Computed values

We ran DFT-PBEsol on spinel Si3N4 (under 4 GPa) and found that its density is 4.061 g/cm3, its mean NN distance is 1.798 Å and its shortest distance between silicon and a neighbouring atom is 1.769 Å. In the lab, Si3N4 (γ, Fd-3m) at ambient pressure shows a density of 4 g/cm³.
We ran DFT-PBEsol on ordered In0.5Al2.5NAs2 (space group Pmm2) and found that its density is 4.290 g/cm3, its mean NN distance is 2.235 Å, its unit-cell parameter a is 3.742 Å, its b-axis lattice constant is 3.839 Å, its cell length c is 15.56 Å and its mean bond length between the N site and its 4 nearest neighbours is 2.087 Å.
We ran DFT-PBEsol on MoSnS2Te2 (space group Imm2) and found that its density is 5.405 g/cm3, its mean NN distance is 2.547 Å, its unit-cell parameter a is 7.000 Å, its b-axis lattice constant is 8.298 Å, its cell length c is 11.30 Å and its mean bond length between the Mo site and its 3 nearest neighbours is 2.356 Å.
We ran DFT-PBE on Sc4Ti3O12 (space group R-3) and found that its density is 4.135 g/cm3, its mean NN distance is 2.001 Å, its unit-cell parameter a is 5.217 Å, its cell length c is 26.34 Å and its average first-shell bond length around the Sc site is 2.325 Å.